Computed values

[PBEsol on HSE06 geometries] Si, Y_i center, charge 0, spin 3/2, about Td symmetry, nucleus: Si with 4 Si at 2.30 to 2.50 Å and 1 Y at 2.57 Å, 2.57 Å from the atom with the most spin, mean of 4 alike (remark: the ground state is unsure; probably depends on the cell's size): spin-up minus spin-down electron count in the atom's Voronoi cell = 0.060 electrons